Calculated properties

r2SCAN+rVV10 gives the (100) surface of Zn2Sn2Sb3As (C2) a surface energy of 0.7 J/m2.
DFT (r2SCAN) gives the (211) surface of Sr3MgTa2O9 (P21/c) a surface energy of 1.3 J/m2.
DFT (r2SCAN) gives the (1 0 0) surface of ScZr3C3Br2 (#13) a surface energy of 0.0 J/m2.
DFT (PBEsol) predicts that the (1 0 0) surface of ZrGe (#225) has a surface energy of 1.1 J/m2.
DFT (r2SCAN) gives the (2 1 1) surface of Y2RuIr (#225) a surface energy of 1.9 J/m2.
DFT (r2SCAN) gives the (11-2) surface of Ba2Ca3Si2N6 (C2/m) a surface energy of 0.7 J/m2.
DFT (r2SCAN) predicts that the (0 2 1) surface of Zr4NbSi4 (#62) has a surface energy of 2.1 J/m2.
DFT (r2SCAN) gives the (0 0 1) surface of W7As2 (#139) a surface energy of 0.1 J/m2.
r2SCAN+rVV10 gives the (201) surface of LiBa3BiTe2 (Cmce) a surface energy of 0.5 J/m2.
DFT (r2SCAN) gives the (1 1 1) surface of MgNiIr4Zn2 (#25) a surface energy of 1.9 J/m2.
DFT (r2SCAN) predicts that the (11-21) surface of Hf2TaW3 (#194) has a surface energy of 3.1 J/m2.
DFT (r2SCAN) gives the (311) surface of LiMgAu (F-43m) (remark: perhaps lowered by a distortion) a surface energy of 0.6 J/m2.
DFT (r2SCAN) gives the (0 1 0) surface of La3AlO6 (#62) a surface energy of 0.9 J/m2.
DFT (r2SCAN) gives the (001) surface of Sc7GeN5 (P4mm) a surface energy of 0.5 J/m2.
DFT (r2SCAN) gives the (1 2 0) surface of CaCdBe(SO4)F4 (#38) a surface energy of 0.5 J/m2.
DFT (r2SCAN) gives the (10-17) surface of Rb2Sn2O3 (#166) a surface energy of 0.4 J/m2.